{"formula": "Co(0001) (P63/mmc)/CaCl2(010) (Pnnm)", "xc": "r2SCAN+rVV10", "d_min (film–substrate) [Å]": 2.46, "potential step due to the interface dipole [eV]": 0.249}
{"formula": "NaI(100) (Fm-3m)/BP(100) (F-43m)", "xc": "r2SCAN+rVV10", "separation work [J m⁻²]": 0.343, "d_min (film–substrate) [Å]": 2.94, "potential step due to the interface dipole [eV]": -0.749}
{"formula": "CdS(10-10) (P63mc)/BaSnO3(100) (Pm-3m)", "xc": "r2SCAN+rVV10", "separation work [J m⁻²]": 0.891, "d_min (film–substrate) [Å]": 2.23, "potential step due to the interface dipole [eV]": 1.47}
{"formula": "film of MgF2(110) (P42/mnm) on LaAlO3(110) (Pm-3m)", "xc": "r2SCAN+rVV10 with HSE06 band edges", "valence band step from LaAlO3 to MgF2 [eV]": -3.05, "conduction band step from LaAlO3 to MgF2 [eV]": 1.72}
{"formula": "1L-BiOI/1L-phosphorene", "xc": "HSE06 with r2SCAN's spin-orbit shift", "theoretical band gap E_g of phosphorene [eV]": 1.55, "theoretical band gap E_g of BiOI [eV]": 2.01}
{"formula": "film of AgScSe2(10-10) (P-3m1) on CdTe(100) (F-43m)", "xc": "r2SCAN+rVV10 with HSE06 band edges", "valence band step from CdTe to AgScSe2 [eV]": 0.0821, "conduction band step from CdTe to AgScSe2 [eV]": 0.141}
{"formula": "AlxGa1−xAs (x = 0.1875)/In0.125Al0.875As0.125P0.875 heterojunction, (001) orientation, at the in-plane lattice constant of GaAs", "xc": "HSE06 with spin–orbit coupling", "conduction band step from Al0.1875Ga0.8125As to In0.125Al0.875As0.125P0.875 [eV]": -0.301, "valence band step from In0.125Al0.875As0.125P0.875 to Al0.1875Ga0.8125As [eV]": 0.700, "theoretical band gap E_g of Al0.1875Ga0.8125As [eV]": 1.53, "theoretical band gap E_g of In0.125Al0.875As0.125P0.875 [eV]": 1.93}
{"formula": "(001)-oriented Co2Rh2Be3Si surface", "sg": "No. 115", "case": "spin-paired calculation", "xc": "r²SCAN", "E_surf [J m⁻²]": 2.69}
{"formula": "I4/mcm AgAuF4(110) on C2221 BaNb2O6(010)", "xc": "r2SCAN+rVV10", "separation work [J m⁻²]": 0.948, "d_min (film–substrate) [Å]": 2.27, "potential step due to the interface dipole [eV]": -0.396}
{"formula": "Cu(111) (Fm-3m)/ZnF2(110) (P42/mnm)", "xc": "r2SCAN+rVV10", "remark": "this method failed a lab check: work of separation", "separation work [J m⁻²]": 0.765}
{"formula": "Pd7Se4(010) (P21212)/CaS(100) (Fm-3m)", "xc": "r2SCAN+rVV10", "remark": "this method failed a lab check: work of separation", "separation work [J m⁻²]": 0.942}
{"formula": "Ti(0001) on ThO2(111) (fluorite structure)", "xc": "r2SCAN+rVV10 with HSE06 band edges", "Schottky barrier height for electrons [eV]": 1.68}
{"formula": "MAX-phase Ti2GaN", "xc": "r²SCAN", "density ρ [g/cm3]": 5.77, "decomposition energy (negative if stable) [meV atom⁻¹]": 56, "energy of cohesion [eV per atom]": 5.52, "DOS at the Fermi level [per eV per atom]": 0.42, "measured": "density 5.73 g/cm³ (hexagonal, from lattice parameters)"}
{"formula": "Ta2N3F", "sg": "No. 38", "xc": "r²SCAN", "magnetic moment per atom [Bohr magnetons per atom]": 0.00}
{"formula": "ZnSe(110) (F-43m)/Sm2O2Te(103) (I4/mmm)", "xc": "r2SCAN+rVV10", "separation work [J m⁻²]": 0.583, "d_min (film–substrate) [Å]": 2.04, "potential step due to the interface dipole [eV]": 1.31}
{"formula": "V2B", "sg": "No. 140", "xc": "r²SCAN", "bulk elastic modulus [GPa]": 255}
{"formula": "Ir(110) (Fm-3m)/AlN(11-20) (P63mc)", "xc": "r2SCAN+rVV10", "remark": "this method failed a lab check: work of separation", "separation work [J m⁻²]": 2.83}
{"formula": "Cu(001)/tetragonal zirconia-structured HfO2(101) interface", "xc": "r2SCAN+rVV10", "metal–substrate distance [Å]": 1.71}
{"formula": "film of BaNiO3(10-10) (P63/mmc) on CuAlO2(11-20) (P63/mmc)", "xc": "r2SCAN+rVV10 with HSE06 band edges", "valence band step from CuAlO2 to BaNiO3 [eV]": -1.73, "conduction band step from CuAlO2 to BaNiO3 [eV]": -2.03}
{"formula": "(114)-oriented Ta5Ga2N surface", "sg": "No. 139", "xc": "r²SCAN", "work function [eV]": 4.02}
{"formula": "Zn8TeSe2S5", "sg": "No. 82", "case": "start: r²SCAN", "xc": "GW (G0W0 from r2SCAN)", "theoretical bandgap energy [eV]": 3.05}
{"formula": "film of PbI2(0001) (P63mc) [4H polytype] on MoS2(0001) (P63/mmc)", "xc": "r2SCAN+rVV10 with HSE06 band edges", "valence band step from MoS2 to PbI2 [eV]": -0.841, "conduction band step from MoS2 to PbI2 [eV]": -0.0885}
{"formula": "CaLuThB3N6", "sg": "P-1", "xc": "r²SCAN", "G-modulus [GPa]": 72, "modulus of elasticity [GPa]": 188}
{"formula": "Cc Cu2GeS3(010) on Fm-3m CsF(110)", "xc": "r2SCAN+rVV10", "separation work [J m⁻²]": 0.577, "d_min (film–substrate) [Å]": 1.79, "potential step due to the interface dipole [eV]": 2.25}
{"formula": "Mo2N(001) (I41/amd)/AlN(10-10) (P63mc) Schottky contact", "xc": "r2SCAN+rVV10 with HSE06 band edges", "remark": "this method failed a lab check: a barrier's change between two metals on one substrate", "Schottky barrier height for electrons [eV]": 2.86, "Schottky barrier height for holes [eV]": 2.78}
{"formula": "film of CaF2(111) (Fm-3m) on BiPO4(0001) (P3121)", "xc": "r2SCAN+rVV10 with HSE06 band edges", "valence band step from BiPO4 to CaF2 [eV]": -2.29, "conduction band step from BiPO4 to CaF2 [eV]": 2.11}
{"formula": "Si/Ge on Si0.75Ge0.25(110)", "xc": "HSE06 with spin–orbit coupling", "conduction band step from Si to Ge [eV]": 0.338, "valence band step from Ge to Si [eV]": -0.958, "theoretical band gap E_g of Si [eV]": 1.05, "theoretical band gap E_g of Ge [eV]": 0.432, "measured": "the interface of Ge with Si (amorphous): conduction band offset 0.5 eV (Si's edge is the higher, film, a-Si/a-Ge, from optical gaps and measured zero valence offset); the interface of Si with Ge: valence band offset 0.83 eV (Ge's edge is the higher, (100) face, pseudomorphic, strained Ge on Si substrate, X-ray photoelectron spectroscopy)"}
{"formula": "Zr3NbN", "sg": "No. 221", "xc": "r²SCAN", "first-stage gravimetric Mg uptake capacity [%]": 6.4}
{"formula": "film of CuInS2(101) (I-42d) on WS2(0001) (P63/mmc)", "xc": "r2SCAN+rVV10 with HSE06 band edges", "valence band step from WS2 to CuInS2 [eV]": 0.0704, "conduction band step from WS2 to CuInS2 [eV]": -0.245}
{"formula": "film of NaBr(100) (Fm-3m) on RbLaO2(10-14) (R-3m)", "xc": "r2SCAN+rVV10 with HSE06 band edges", "valence band step from RbLaO2 to NaBr [eV]": -1.98, "conduction band step from RbLaO2 to NaBr [eV]": -1.39}
{"formula": "Al31SiO48", "sg": "No. 146", "xc": "r²SCAN", "bulk elastic modulus [GPa]": 252}
{"formula": "Fm-3m LiBr(100) on P21/c La2SiO5(10-1)", "xc": "r2SCAN+rVV10 with HSE06 band edges", "valence band step from La2SiO5 to LiBr [eV]": 0.171, "conduction band step from La2SiO5 to LiBr [eV]": 0.0626}